Simulation summary

Within PET-MAD-S 1.6 (machine-learned potential), tetragonal Sc<sub>4</sub>AlInSi<sub>4</sub> (space group P4/m) (sheared by +4.5% between the [110] and [001] axes) is found to have a strain-induced change in total energy of 7.645 meV per atom and a τ<sub>shear</sub> of 3.028 GPa. orthorhombic ZrPtSi (space group Pnma) (+1% [001] uniaxial strain) was studied in r2SCAN, where its strain-induced change in total energy equals 1.493 meV per atom and its applied uniaxial stress (σ > 0 for tension) equals 2.857 GPa. Within r2SCAN, orthorhombic C<sub>3</sub>Si (space group Pmma) (biaxially strained by +1.5% in the (001) plane) is found to have a strain-induced change in total energy of 6.826 meV per atom and a mean in-plane stress σ<sub>∥</sub> (positive = tensile) of 9.001 GPa. Within PET-MAD-S 1.6 (machine-learned potential), cubic La<sub>2</sub>SbSe (space group Fd-3m) (biaxially strained by +1.2% in the (001) plane) is found to have a strain-induced change in total energy of 4.200 meV per atom and a mean in-plane stress σ<sub>∥</sub> (positive = tensile) of 1.730 GPa. N-Nb<sub>2</sub>O<sub>5</sub> (-3.6% (001) biaxial strain, out-of-plane dimension fixed) was studied in PBEsol (remark: doubtful: the cell isn't fully relaxed), where its strain-induced change in total energy equals 44.56 meV per atom and its mean in-plane stress σ<sub>∥</sub> (positive = tensile) equals -13.74 GPa. Within PET-OMat-S (machine-learned potential), LuP₅Y₄ (space group I4/m, tetragonal) ((001)-plane biaxial strain: +3%, cell clamped out of plane) is found to have a strain-induced change in total energy of 25.62 meV per atom and a mean in-plane stress σ<sub>∥</sub> (positive = tensile) of 5.614 GPa. monoclinic TaAs<sub>2</sub> (space group C2/m) (biaxially strained by -1% in the (001) plane) was studied in PET-OMat-S+D3(BJ) (machine-learned potential), where its strain-induced change in total energy equals 3.365 meV per atom and its mean in-plane stress σ<sub>∥</sub> (positive = tensile) equals -3.081 GPa. Within vdW-DF2, orthorhombic SrSc<sub>2</sub>S<sub>3</sub>O (space group Cmc2<sub>1</sub>) (biaxially strained by +0.75% in the (001) plane) is found to have a strain-induced change in total energy of 0.724 meV per atom and a mean in-plane stress σ<sub>∥</sub> (positive = tensile) of 0.824 GPa. Within PET-OMat-S (machine-learned potential), CaCePd2As2 (space group Pmma) (-1.6% uniaxial strain along [001]) is found to have a strain-induced change in total energy of 1.703 meV per atom and an applied uniaxial stress (σ > 0 for tension) of -1.631 GPa. orthorhombic Sr<sub>2</sub>HgAsSb (space group Cmc2<sub>1</sub>) (+1% (001) biaxial strain, out-of-plane dimension fixed) was studied in PET-OMAD-S (machine-learned potential), where its strain-induced change in total energy equals 1.880 meV per atom and its mean in-plane stress σ<sub>∥</sub> (positive = tensile) equals 0.982 GPa. C15 TiCr<sub>2</sub> (+2.4% strain along the [111] axis, no transverse cell relaxation) was studied in r2SCAN (remark: doubtful), where its strain-induced change in total energy equals 7.106 meV per atom. monoclinic C<sub>16</sub>H<sub>10</sub>HgN<sub>4</sub>S<sub>4</sub> (space group C2) (biaxially strained by -0.8% in the (001) plane) was studied in r²SCAN+D3(BJ), where its strain-induced change in total energy equals 0.118 meV per atom and its mean in-plane stress σ<sub>∥</sub> (positive = tensile) equals -0.207 GPa. Within EAM (force field), monoclinic CoCu<sub>2</sub>Al<sub>4</sub> (space group C2/m) (biaxially strained by +3% in the (001) plane) (remark: doubtful: it relaxed to a cell whose proportions differ from the given one's by over 8%) is found to have a strain-induced change in total energy of 9.386 meV per atom and a mean in-plane stress σ<sub>∥</sub> (positive = tensile) of 3.298 GPa. Within PET-MAD-S 1.6 (machine-learned potential), tetragonal SrMg<sub>2</sub>Ir<sub>4</sub>Si<sub>4</sub> (space group I-42m) (-3% [100] uniaxial strain) is found to have a strain-induced change in total energy of 10.06 meV per atom and an applied uniaxial stress (σ > 0 for tension) of -5.933 GPa. AgCuO2 (space group P21/c) (+1.8% shear strain between [100] and [010]) was studied in vdW-DF3-opt1, where its strain-induced change in total energy equals 0.527 meV per atom and its τ<sub>shear</sub> equals 0.796 GPa. Tl4MnSnF12 (space group R-3m) (+1% biaxial strain in the (0001) plane) was studied in MACE-MPA-0 (machine-learned potential), where its strain-induced change in total energy equals 0.338 meV per atom and its mean in-plane stress σ<sub>∥</sub> (positive = tensile) equals 0.260 GPa.